| compound | case | theory | remark | log10[uptake rate on Ru(0001) / uptake rate on SiOCH] at 150 °C | log10[uptake rate on Ru(0001) / uptake rate on SiOCH] at 250 °C | log10[uptake rate on Ru(0001) / uptake rate on SiOCH] at 350 °C |
|---|---|---|---|---|---|---|
| clean Ru(0001) vs. methylated amorphous SiO₂ as a proxy for SiOCH, with Si-CH₃ and OH densities of 2.8 and 1.4 nm⁻² | initial uptake of bis(2,4-dimethylpentadienyl)ruthenium after the inhibitor acetylacetone (enol) (100 Pa; a full layer wherever it stays), p_precursor = 10 Pa | transition-state theory on rev-vdW-DF2//r²SCAN+rVV10 (no better than guessing on published processes) | this method missed its lab check on sticking probabilities; first steps on ideal surfaces, not a film's selectivity; one patch of a glass that a learned potential made; the slab may have a lower form; this approach missed its lab check on selectivity; uptake on Ru(0001) may be too high; uptake on SiOCH may be too low | 0.7 | 0.2 | -0.2 |